DFT results

## indium zinc oxide (amorphous, 1 In per 5 Zn), Zn atom (bonded to 4 O; to 5 O without the defect; 2.24 Å from the defect) at an O vacancy (charge +2; the missing O was bonded to 1 In and 3 Zn; nearest metals Zn at 2.2 Å, In at 2.3 Å, Zn at 2.3 Å, Zn at 2.5 Å and Zn at 3.3 Å)
HSE06 on r²SCAN geometries results
remark: such values missed their lab check; a learned potential made the glass; the sign means little, as η is near 1
C_Q(⁶⁷Zn): -21.1 MHz

## amorphous InGaZnO$_{4}$, Zn atom (with a share of the trapped electrons; neighbours O at 1.97 and 2.03 Å; nearest metal Zn at 2.47 Å; 1.23 Å from the defect) at an O vacancy with one H 2.7 Å away (charge -1; as H on metal; the missing O was bonded to 1 In and 2 Zn; the metals nearest to the vacant site are Zn at 1.2 Å, Zn at 1.8 Å, In at 2.3 Å, Ga at 2.9 Å and Ga at 2.9 Å)
r2SCAN results
remark: such values missed their lab check; a learned potential made the glass; metals trap two of the electrons, and in HSE06 such forms are almost never as stable as charge +1
C_Q(⁶⁷Zn): 40.7 MHz
quadrupolar asymmetry parameter η$_{Q}$: 0.14

## amorphous In-Zn oxide (In:Zn = 1:1), Zn atom (bonded to 4 O; 3.65 Å from the defect) (the lower in coupling of 2 such) at an O vacancy (charge 0; the missing O was bonded to 1 In and 2 Zn; nearest metals Zn at 1.4 Å, Zn at 1.7 Å, In at 1.9 Å, Zn at 3.4 Å and Zn at 3.5 Å)
LAK on r²SCAN geometries results
remark: such values missed their lab check; a learned potential made the glass
C_Q(⁶⁷Zn): -14.5 MHz

## gallium zinc oxide (amorphous, 1 Ga per 2 Zn), Zn atom (neighbours O at 1.88 and 1.98 Å; H at 1.53 Å; nearest metal Zn at 3.15 Å; 1.53 Å from the defect) at an O vacancy with one H 2.4 Å away (charge -1; as H on metal; the missing O was bonded to 1 Ga and 3 Zn; the metals nearest to the vacant site are Zn at 1.6 Å, Ga at 1.8 Å, Zn at 2.0 Å, Zn at 2.5 Å and Zn at 3.5 Å)
HSE06 on r²SCAN geometries results
remark: such values missed their lab check; a learned potential made the glass; metals trap two of the electrons, and in HSE06 such forms are almost never as stable as charge +1
C_Q(⁶⁷Zn): 56.6 MHz
quadrupolar asymmetry parameter η$_{Q}$: 0.70

## amorphous In-Zn oxide (In:Zn = 2:1), Zn atom (bonded to 4 O at 1.90 to 2.09 Å) (the lower in coupling of 2 such), defect-free, quenched sample 7
LAK on r²SCAN geometries results
remark: such values missed their lab check; a learned potential made the glass
C_Q(⁶⁷Zn): -25.0 MHz

## gallium zinc oxide (amorphous, 1 Ga per 5 Zn), Zn atom (bonded to 4 O; 3.30 Å from the defect) (the lower in coupling of 2 such) at an O vacancy holding one H (charge -1; as H on metal; the missing O was bonded to 1 Ga and 3 Zn; nearest metals Ga at 1.6 Å, Zn at 1.7 Å, Zn at 2.1 Å, Zn at 2.2 Å and Zn at 3.0 Å)
HSE06 on r²SCAN geometries results
remark: such values missed their lab check; a learned potential made the glass; it may ionize in a larger cell; metals trap two of the electrons, and in HSE06 such forms are almost never as stable as charge +1
C_Q(⁶⁷Zn): -19.0 MHz

## indium zinc oxide (amorphous, 1 In per 3 Zn), Zn atom (bonded to 4 O; 2.97 Å from the defect) at interstitial H (charge -1; as a hydroxyl; nearest metals Zn at 2.4 Å, Zn at 2.4 Å, Zn at 2.7 Å, Zn at 2.8 Å and Zn at 2.9 Å)
LAK on r²SCAN geometries results
remark: such values missed their lab check; a learned potential made the glass; it may ionize in a larger cell; metals trap two of the electrons, and in HSE06 such forms are almost never as stable as charge +1; includes a lasting rearrangement of the glass
C_Q(⁶⁷Zn): -16.0 MHz

## amorphous Ga-Zn oxide (Ga:Zn = 1:1), Zn atom (bonded to 4 O; 3.51 Å from the defect) at an O vacancy (charge 0; the missing O was bonded to 2 Ga and 1 Zn; nearest metals Ga at 1.2 Å, Ga at 1.7 Å, Zn at 2.7 Å, Ga at 3.1 Å and Zn at 3.3 Å)
HSE06 on r²SCAN geometries results
remark: such values missed their lab check; a learned potential made the glass
C_Q(⁶⁷Zn): 17.9 MHz

## indium zinc oxide (amorphous, 1 In per 2 Zn), Zn atom (bonded to 5 O; 2.53 Å from the defect) at interstitial H (charge +1; as a hydroxyl; nearest metals Zn at 2.4 Å, Zn at 2.5 Å, Zn at 2.6 Å, Zn at 2.7 Å and In at 2.7 Å)
r2SCAN results
remark: such values missed their lab check; a learned potential made the glass
C_Q(⁶⁷Zn): 22.6 MHz
quadrupolar asymmetry parameter η$_{Q}$: 0.44

## amorphous In-Ga-Zn oxide (In:Ga:Zn = 1:3:2), Zn atom (bonded to 4 O at 1.92 to 2.15 Å), defect-free, quenched sample 6
r²SCAN with semicore states results
remark: such values missed their lab check; a learned potential made the glass; the sign means little, as η is near 1
C_Q(⁶⁷Zn): 24.9 MHz

## a-InGaZnO (In:Ga:Zn = 1:3:6), Zn atom (bonded to 4 O; 3.43 Å from the defect) at an O vacancy holding two H (charge 0; as two H on metals; the missing O was bonded to 1 Ga and 3 Zn; nearest metals Ga at 1.6 Å, Zn at 2.1 Å, Zn at 2.2 Å, Zn at 2.7 Å and Zn at 3.4 Å)
LAK on r²SCAN geometries results
remark: such values missed their lab check; a learned potential made the glass
C_Q(⁶⁷Zn): 18.6 MHz

## amorphous Ga-Zn oxide (Ga:Zn = 2:1), Zn atom (bonded to 5 O; 2.97 Å from the defect) at an O vacancy holding one H (charge -1; as H on metal; the missing O was bonded to 2 Ga and 1 Zn; nearest metals Ga at 1.7 Å, Zn at 2.0 Å, Ga at 2.5 Å, Zn at 3.0 Å and Ga at 3.1 Å)
HSE06 on r²SCAN geometries results
remark: such values missed their lab check; a learned potential made the glass; metals trap two of the electrons
C_Q(⁶⁷Zn): -15.6 MHz

## amorphous In-Ga-Zn oxide (In:Ga:Zn = 2:1:3), Zn atom (bonded to 4 O; 3.72 Å from the defect) at interstitial H (charge -1; as a hydroxyl; nearest metals Zn at 2.1 Å, Zn at 2.3 Å, Zn at 2.4 Å, In at 2.5 Å and In at 2.7 Å)
HSE06 on r²SCAN geometries results
remark: such values missed their lab check; a learned potential made the glass; the structure isn't a minimum in HSE06; metals trap two of the electrons, and in HSE06 such forms are almost never as stable as charge +1; includes a lasting rearrangement of the glass
C_Q(⁶⁷Zn): 16.2 MHz

## amorphous In-Ga-Zn oxide (In:Ga:Zn = 3:1:2), Zn atom (neighbours O at 2.01, 2.08, 2.11, 2.13, 2.18 and 2.43 Å; nearest metal Ga at 2.77 Å; 3.75 Å from the defect) at an O vacancy (charge +2; the missing O was bonded to 3 In; nearest metals In at 2.5 Å, In at 2.6 Å, In at 3.0 Å, Zn at 3.2 Å and Zn at 3.4 Å)
r2SCAN results
remark: such values missed their lab check; a learned potential made the glass
C_Q(⁶⁷Zn): 14.4 MHz
quadrupolar asymmetry parameter η$_{Q}$: 0.63

## a-InGaZnO (In:Ga:Zn = 1:2:1), Zn atom (bonded to 4 O; to 5 O without the defect; 1.99 Å from the defect) at an O vacancy with two H 2.2 and 4.7 Å away (charge +2; as one H on metal and a hydroxyl; the missing O was bonded to 2 In, 1 Ga and 1 Zn; the metals nearest to the vacant site are Zn at 2.0 Å, Ga at 2.1 Å, In at 2.5 Å, In at 2.9 Å and Ga at 3.2 Å)
r2SCAN results
remark: such values missed their lab check; a learned potential made the glass
C_Q(⁶⁷Zn): -14.3 MHz
quadrupolar asymmetry parameter η$_{Q}$: 0.69

## a-InGaZnO (In:Ga:Zn = 5:1:3), Zn atom (neighbours O at 1.96, 1.97 and 2.01 Å; H at 1.66 Å; nearest metal Zn at 2.75 Å; 1.66 Å from the defect) at an O vacancy holding one H (charge -1; as H on metal; the missing O was bonded to 2 In and 2 Zn; nearest metals Zn at 1.7 Å, Zn at 2.0 Å, In at 2.3 Å, In at 2.4 Å and Ga at 3.5 Å)
HSE06 on r²SCAN geometries results
remark: such values missed their lab check; a learned potential made the glass; it may ionize in a larger cell; metals trap two of the electrons, and in HSE06 such forms are almost never as stable as charge +1
C_Q(⁶⁷Zn): 9.3 MHz
quadrupolar asymmetry parameter η$_{Q}$: 0.05

## a-InGaZnO (In:Ga:Zn = 3:1:1), Zn atom (bonded to 4 O at 1.91 to 2.07 Å), defect-free, quenched sample 8
r²SCAN with semicore states results
remark: such values missed their lab check; a learned potential made the glass
C_Q(⁶⁷Zn): -24.1 MHz

## amorphous In-Ga-Zn oxide (In:Ga:Zn = 5:1:6), Zn atom (neighbours O at 1.90, 1.94 and 1.99 Å; H at 1.81 Å; nearest metal Zn at 2.88 Å; 1.74 Å from the defect) at an O vacancy holding one H (charge +1; as H on metal; the missing O was bonded to 2 In and 2 Zn; nearest metals Zn at 1.7 Å, In at 2.0 Å, In at 2.6 Å, Zn at 2.8 Å and Zn at 3.0 Å)
HSE06 on r²SCAN geometries results
remark: such values missed their lab check; a learned potential made the glass
C_Q(⁶⁷Zn): 26.2 MHz
quadrupolar asymmetry parameter η$_{Q}$: 0.22

## a-InGaZnO (In:Ga:Zn = 1:1:4), Zn atom (bonded to 4 O and 1 H; to 4 O without the defect; 1.67 Å from the defect) at interstitial H (charge -1; as H on metal; nearest metals Zn at 1.6 Å, Zn at 1.7 Å, Ga at 3.0 Å, Ga at 3.1 Å and Zn at 3.6 Å)
LAK on r²SCAN geometries results
remark: such values missed their lab check; a learned potential made the glass; usually not the lowest form at this charge
C_Q(⁶⁷Zn): -15.6 MHz

## a-InGaZnO (In:Ga:Zn = 1:1:2), Zn atom (bonded to 4 O; 3.95 Å from the defect) at an O vacancy holding one H (charge +1; as H on metal; the missing O was bonded to 1 In, 1 Ga and 2 Zn; nearest metals Ga at 1.8 Å, Zn at 2.2 Å, In at 2.5 Å, Zn at 2.9 Å and Ga at 3.2 Å)
HSE06 on r²SCAN geometries results
remark: such values missed their lab check; a learned potential made the glass
C_Q(⁶⁷Zn): 27.7 MHz